According to optPBE-vdW, a Hg_Zn center in tetragonal ScHfZnIn [P4mm, No. 99] (1 in 8) has a density of states within about 0.4 eV of the Fermi level of 0.820 states/eV per atom.

At the DFT-r2SCAN level, monoclinic BaSn₅Te₆ [C2/m, No. 12] shows a formation energy of -0.53 eV per atom.

According to DFT-PBEsol, the (010) surface of Sc5SeS5 [P-1] (5.5 Å film) has a density of states within about 0.2 eV of the Fermi level of 0.360 states/eV per atom.

At the DFT-r2SCAN level, the (001) surface of NpN [Fm-3m] (9.6 Å film) (remark: doubtful: it includes the strain energy of another functional's geometry) shows a surface energy of 1.14 J/m².

According to DFT-r2SCAN, a neutral Va_Cu center (site 3 of 3) in monoclinic ScCu₉In₂ [C2/m, No. 12] (36-atom cell) has a density of states within about 0.4 eV of the Fermi level of 0.464 states/eV per atom.

According to EAM (force field), Pd4AuCu [P4/mmm] has a volume of 14.7 Å³ per atom.

At the MACE-MPA-0 (machine-learned potential) level, Mo substituting for V (site 1 of 2) in Ta2NbV2N5 [P3m1] (1 in 8) shows a substitution energy of 0.99 eV.

At the r²SCAN+SOC level, a cubic MgCu₂In(110) slab [Fm3̄m, No. 225] (4.4 Å film) (remark: doubtful) shows a density of states within about 0.2 eV of the Fermi level of 0.283 states/eV per atom.

At the PBEsol+DMFT level, a Fe_Ir center (site 2 of 2) in tetragonal Zr₄MoIr₃ [I4/mmm, No. 139] (1 in 12) shows a largest lasting moment of a d shell in the paramagnet of 0.827 μB and a largest instantaneous moment of a d shell of 1.900 μB.

According to rev-vdW-DF2, monoclinic TaMo₂Se₃S₃ [Cm, No. 8] has a density of states within about 0.4 eV of the Fermi level of 0.357 states/eV per atom and an energy of mixing from TaMo2Se6 and TaMo2S6 in the Cm structure of 2.611 meV/atom.

According to rVV10, a neutral Sn_Mg center (site 2 of 3) in monoclinic Mg₃Sn₅O₈ [Pm, No. 6] (32-atom cell, from the pure elements) has a formation energy of 4.10 eV.

According to MACE-MPA-0 (machine-learned potential), monoclinic La₃YSc₂O₆ [C2/m, No. 12] has a shear modulus (Hill average) of 42.70 GPa, a Young's modulus (Hill average) of 111.3 GPa, a highest zone-centre vibration of the computed cell of 556.2 cm⁻¹, an energy of mixing from LaYO2 and LaScO2 in the R-3m structure of 17.85 meV/atom, a Poisson's ratio (Hill average) of 0.304 and a longitudinal speed of sound in a polycrystal of 5.666 km/s.